Computed values

## clean (101) surface of anatase TiO2, etch step HBr(g) → Br (on 1 Ti) + H (on 1 O) (HBr splitting its H-Br bond, starting over Ti and O), 1.16 nm² cell
r²SCAN+rVV10 results
zero-point correction to the adsorption energy before reaction: 0.03 eV
zero-point correction to the reaction energy (from the separated reactants to the product): 0.12 eV

## AlN(10-10), with one NH2 on each top Al and one H on each top N, reaction N-AlMe2* + N → N-AlMe(CH2)* + NH (hydrogen abstraction by a radical; following N-H* + AlMe3 → N-AlMe2* + CH4; the grafted Al is bonded to one N and one NH2 of the surface), 0.93 nm² cell
r²SCAN+rVV10 results
remark: no other adsorption site was searched
zero-point correction to the adsorption energy before reaction: 0.01 eV

## clean NiO(100) surface, etch step CHF3(g) → CHF2 (near the surface, with no covalent bond to it) + F (on 1 Ni) (CHF3 breaking its C-F bond), 1.38 nm² cell
r²SCAN+rVV10 results
remark: no Hubbard U
zero-point correction to the adsorption energy before reaction: 0.02 eV

## unfunctionalized hexagonal La2O3(0001), etch step HBr(g) → Br (on 2 La) + H (on 1 O) (HBr splitting its H-Br bond, starting over La and O), 1.20 nm² cell
r²SCAN+rVV10 results
zero-point correction to the adsorption energy before reaction: 0.04 eV
zero-point correction to the reaction energy (from the separated reactants to the product): 0.16 eV

## surface-fluorinated β-Ga2O3(010), 11.6 F nm⁻², ligand transfer F* + Hacac → acac* + HF, which hands acac to a top Ga atom (originally bonded to 3 F and 2 O), 1.37 nm² cell
r²SCAN+rVV10 results
remark: the surface is metastable, as it has a lower form
zero-point correction to the adsorption energy before reaction: 0.02 eV
zero-point correction to the reaction energy (from the separated reactants to the separated products): -0.10 eV

## Si(100)-(2×1), with one H on each dimer atom, etch step F2(g) → F (on a further Si and a further Si) + F (on the site's own Si), with the surface's Si-Si parted (the first reaction of F2 near the Si-Si dimer bond of (*Ge)(*Si)(*SiH)SiH; Ge in place of one of the site's Si neighbours), 1.18 nm² cell
r²SCAN+rVV10 results
zero-point correction to the adsorption energy before reaction: -0.02 eV
zero-point correction to the reaction energy (from the separated reactants to the product): 0.05 eV

## hydroxylated (101) surface of α-cristobalite SiO2, 4.9 OH nm⁻², all single silanols, reaction O-HfI3* + H → O-HfI2* + HI (ligand's removal by a hydrogen atom; following O-H* + HfI4 → O-HfI3* + HI; the grafted Hf is bonded to one O and one OH of the surface), 1.63 nm² cell
r²SCAN+rVV10 results
zero-point correction to the adsorption energy before reaction: 0.01 eV
zero-point correction to the reaction energy (from the separated reactants to the separated products): 0.12 eV

## Mo(110), with half a layer of O in threefold hollows (2×1), etch step HBr(g) → Br (on 3 Mo) + H (on 1 O) (HBr splitting its H-Br bond, starting over Mo and O), 1.12 nm² cell
r²SCAN+rVV10 results
zero-point correction to the adsorption energy before reaction: 0.03 eV
zero-point correction to the reaction energy (from the separated reactants to the product): 0.15 eV

## clean a-InGaZnO4 surface, etch step COF2(g) → COF (on 1 Ga and 1 O) + F (on 2 Zn) (COF2 breaking its C-F bond), 1.16 nm² cell
r²SCAN+rVV10 results
remark: one patch of a glass that a learned potential made; the path starts from an adduct
zero-point correction to the adsorption energy before reaction: 0.08 eV

## bare m-HfO2(-111) surface, ligand transfer O* + COF2 → O-COF* + F*, which hands F to a top Hf atom (originally bonded to 6 O), 1.31 nm² cell
r²SCAN+rVV10 results
zero-point correction to the adsorption energy before reaction: 0.04 eV
zero-point correction to the reaction energy (from the separated reactants to the product): 0.07 eV

## m-ZrO2(001) surface hydroxylated with 7.5 bridge-bonded OH per nm², reaction O-H* + HfCl4 → O-HfCl3* + HCl (first ligand exchange), 1.07 nm² cell
r²SCAN+rVV10 results
zero-point correction to the adsorption energy before reaction: 0.03 eV
zero-point correction to the reaction energy (from the separated reactants to the separated products): -0.09 eV

## GaN(10-10), outermost Ga atoms each bonded to one NH2, outermost N atoms each bonded to one H, reaction NH2* + H2S → SH* + NH3 (surface group's replacement), 0.99 nm² cell
r²SCAN+rVV10 results
zero-point correction to the adsorption energy before reaction: 0.06 eV
zero-point correction to the reaction energy (from the separated reactants to the separated products): 0.07 eV

## unpassivated Ge(111)-2×2 surface with germanium adatoms, reaction BH3(g) → BH2* + H* (dissociative adsorption; BH2 goes to the Ge rest atom and H to the Ge adatom) at an adatom and the nearest rest atom (bare Ge and bare Ge), 1.66 nm² cell
r²SCAN+rVV10 results
zero-point correction to the adsorption energy before reaction: 0.07 eV

## chlorine-passivated Si0.5Ge0.5(100)-2×1 surface with a single Cl bonded to every dimer atom, etch step (*Ge)2SiCl2 + HCl(g) → (*Ge)SiCl3 + *GeH (HCl breaking the Si-Ge back bond; once the site has reacted with 1 Cl2), at the Si that starts bonded to Cl at 2.03, Cl at 2.09, Ge at 2.37 and Ge at 2.43 Å, whose 2.37 Å bond breaks, 1.22 nm² cell
r²SCAN+rVV10 results
remark: includes the strain of a crowded layer; one random arrangement of the alloy
zero-point correction to the adsorption energy before reaction: 0.03 eV

## fluorinated rutile GeO2(110), with 5.6 terminal F and 5.6 bridging F per nm², etch step *GeF2 + HF(g) → *GeF2-F + H (on 1 O) (HF splitting its H-F bond), at a site with one Ge that starts bonded to O at 1.84, O at 1.84, O at 1.86, O at 1.86, F at 1.92 and F at 1.92 Å, 1.07 nm² cell
r²SCAN+rVV10 results
remark: sensitive to the slab's thickness
zero-point correction to the adsorption energy before reaction: 0.06 eV

## (110) ZnF2, ligand transfer F* + TiCl4 → Cl* + TiFCl3, which hands Cl to a top Zn atom (originally bonded to 5 F), 1.65 nm² cell
r²SCAN+rVV10 results
zero-point correction to the adsorption energy before reaction: -0.01 eV
zero-point correction to the reaction energy (from the separated reactants to the separated products): 0.00 eV

## hydroxylated (0001) surface of α-Al2O3 with a bridging OH density of 15.3 nm⁻², reaction O-H* + Hf(OtBu)4 → O-Hf(OtBu)3* + tBuOH (first ligand exchange), 1.37 nm² cell
r²SCAN+rVV10 results
zero-point correction to the adsorption energy before reaction: -0.04 eV
zero-point correction to the reaction energy (from the separated reactants to the separated products): -0.01 eV

## amorphous AlOF, ligand transfer F* + HCl → Cl* + HF, which hands Cl to a top Al atom (originally bonded to 4 F and 2 O), 1.39 nm² cell
r²SCAN+rVV10 results
remark: one site of one small amorphous model; the starting site has a lower form
zero-point correction to the adsorption energy before reaction: 0.08 eV
zero-point correction to the reaction energy (from the separated reactants to the separated products): 0.04 eV

## uncovered (0001) surface of beta-phase Si3N4, etch step *Si + *NH2 + HF(g) → *Si-F + NH3(g) (HF turning NH2 into NH3; once the site has reacted with 2 HF), 1.50 nm² cell
r²SCAN+rVV10 results
remark: the surface is metastable, as it has a lower form
zero-point correction to the adsorption energy before reaction: 0.07 eV

## pristine Au(111) surface, reaction MoO2Cl2 → MoO2Cl* + Cl* (dissociative adsorption), 1.16 nm² cell
r²SCAN+rVV10 results
zero-point correction to the adsorption energy before reaction: 0.00 eV
zero-point correction to the reaction energy (from the separated reactants to the product): -0.01 eV

## pristine Ru(0001) surface, reaction O2 → O* + O* (dissociative adsorption), 1.01 nm² cell
r²SCAN+rVV10 results
zero-point correction to the adsorption energy before reaction: 0.03 eV
zero-point correction to the reaction energy (from the separated reactants to the product): 0.04 eV

## clean GaAs(001)(2×4)-β2, reaction HCl(g) → Cl* + H* (dissociative adsorption) at the two atoms of one dimer (bare As and bare As), the dimer is a top one, 2.55 nm² cell
r²SCAN+rVV10 results
zero-point correction to the adsorption energy before reaction: 0.03 eV
zero-point correction to the reaction energy (from the separated reactants to the product): 0.04 eV

## bare In0.5Ga0.5As(110), etch step HCl(g) → Cl (on 1 Ga) + H (on 1 As) (HCl splitting its H-Cl bond, starting over Ga and As), 1.46 nm² cell
r²SCAN+rVV10 results
remark: the alloy is an ordered stand-in
zero-point correction to the adsorption energy before reaction: 0.02 eV
zero-point correction to the reaction energy (from the separated reactants to the product): 0.05 eV

## pristine Nb(110) surface, etch step CH3Cl(g) → CH3 (on 3 Nb) + Cl (on 3 Nb) (CH3Cl breaking its C-Cl bond), 1.23 nm² cell
r²SCAN+rVV10 results
zero-point correction to the adsorption energy before reaction: 0.01 eV
zero-point correction to the reaction energy (from the separated reactants to the product): -0.08 eV

## YF3(010), ligand transfer F* + BCl3 → Cl* + BFCl2, which hands Cl to a top Y atom (originally bonded to 8 F), 1.66 nm² cell
r²SCAN+rVV10 results
zero-point correction to the adsorption energy before reaction: 0.04 eV
zero-point correction to the reaction energy (from the separated reactants to the separated products): 0.02 eV

## otherwise bare Al0.25Ga0.75N(10-10), reaction NH3(g) + CH3* → NH2* + CH4(g) (exchange with a surface group; the molecule's H atom bonds to the surface group's C atom, and the rest of the molecule stays on the surface) at a surface Ga atom, a neighbouring N bears H, 1.29 nm² cell
r²SCAN+rVV10 results
remark: one random arrangement of the alloy
zero-point correction to the adsorption energy before reaction: 0.13 eV
zero-point correction to the reaction energy (from the separated reactants to the separated products): 0.01 eV

## fluorinated bixbyite In2O3(111) at a bridging F coverage of 3.4 nm⁻², etch step *InF2 + HF(g) → *InF2-F + H (on 1 O) (HF splitting its H-F bond), 1.78 nm² cell
r²SCAN+rVV10 results
zero-point correction to the adsorption energy before reaction: 0.05 eV
zero-point correction to the reaction energy (from the separated reactants to the product): 0.11 eV

## diamond(111), with one H on each top C atom, reaction C-H* + SiMe3(NMe2) → C-SiMe3* + HNMe2 (ligand exchange on a hydrogen-ended surface), 0.88 nm² cell
r²SCAN+rVV10 results
zero-point correction to the adsorption energy before reaction: 0.00 eV
zero-point correction to the reaction energy (from the separated reactants to the separated products): -0.03 eV